| Formula | Case | Method | Shortest Al-O distance (center to ligand) [Å] | Longest Al-O distance (center to ligand) [Å] | O-Al-O angle [degrees] |
|---|---|---|---|---|---|
| gaseous Al(OMe)2⁻ | singlet, anion of: dimethoxoaluminium | ωB97X-D3(BJ) | 1.781 | 1.803 | 100 |
| gaseous AlO2 | name: aluminium dioxide | ωB97X-D3(BJ) | 1.593 | 1.731 | 180 |